Simulation summary

Formula & Symmetry & measured & Method & Result \\
\hline
Sr$_{2}$CuO$_{3}$ (distrontium copper trioxide) & Immm & - & DFT-r2SCAN & formation energy -2.3 eV per atom \\
ScNiCu$_{3}$Ag & R3m & - & PET-OMat & rise of pressure for each kelvin at fixed volume and 300 K by a learned potential 5.48 MPa/K \\
YMg$_{3}$Pd$_{2}$ & P6/mmm & - & DFT-PBE & density 5.10 g/cm³; energy above competing phases 73 meV/atom; cohesive energy 3.22 eV/atom; states at Fermi level 0.56 per eV per atom \\
Sr3Bi4I2 & I4/mmm & - & r²SCAN, for the best-conducting or the mean polarisation & energy of the lowest plasmon for the best-conducting or the mean polarisation 13.40 eV \\
PdSeS & P2$_{1}$2$_{1}$2$_{1}$ & - & r²SCAN+rVV10 & lowest optical vibration 23 cm⁻¹; highest vibration at Γ, with the longitudinal shift 383 cm⁻¹ \\
Li$_{2}$BeCl$_{4}$ & Pmn2$_{1}$ & Li2BeCl4 (phase not stated): formation enthalpy = -1320 kJ/mol (298 K) & DFT-r2SCAN & formation energy -1.9 eV per atom \\
Ca3Ga4MoO12 & Ia-3 & - & DFT (LDA) & density 5.00 g/cm³ \\
PuNi3-type ThFe$_{3}$ & - & saturation moment per atom = 1.03 μB (PuNi3 type, 0 K) & DFT-r2SCAN & largest atomic moment 2.74 μB; magnetisation 1.16 T; size of the spin polarisation at Fermi level 45 % \\